Simulation summary

Compound; Symmetry; Method; Shear modulus [GPa]; Young's modulus [GPa]
LaAgOTe; P4/nmm; r²SCAN; 33; 85
monoclinic Cu2IrO5; C2/c; r²SCAN; 59; 157
triclinic Ba4Mn3O28P8Ti; P1; r2SCAN+U; 27; 71
trigonal CSc3Se2; P-3m1; r²SCAN; 72; 176
rhombohedral Au2N3Nb4; R-3m; r²SCAN; 102; 268
orthorhombic GaLiO4Si; Imma; r²SCAN; 102; 254
tetragonal Al3Fe4; I4/mmm; r²SCAN; 74; 190
Magnéli phase O17Ti9; -; r2SCAN+U; 98; 254
tetragonal Ge2NiO6; P42/mnm; r2SCAN+rVV10; 130; 333
orthorhombic As2Si2Ti5; Cmce; r²SCAN; 70; 181
monoclinic Ge8Hf7; P21; GGA-PBEsol; 60; 154
tetragonal Mo2O6W; P42/mnm; r2SCAN+U+rVV10; 75; 203
Zn2InAsTe2; P3m1; r2SCAN+rVV10; 26; 67
tetragonal Cs2MnSe2; P42/m; r2SCAN+rVV10; 5; 12
monoclinic La2Ni4ScTh; Pm; r²SCAN; 22; 61
orthorhombic Ca8Cu7F32K; Cmmm; r2SCAN+U; 28; 73
Na3Zr12C8O8; R-3m; GGA-PBEsol; 90; 221
tetragonal CuLiO2; P-4m2; r2SCAN+U; 45; 112
monoclinic HgIn2P4S12; P2; r2SCAN+rVV10; 16; 39
orthorhombic potassium cuprate(III); Cmcm; r²SCAN; 19; 50
WTeO6; P-3m1; r2SCAN+U; 109; 245
Ni3RhPt2; Cmmm; r²SCAN; 97; 257
cubic Ba3CaO12Ti4; Im-3m; r²SCAN; 112; 279
GdRu2Si; Cmcm; r²SCAN; 52; 141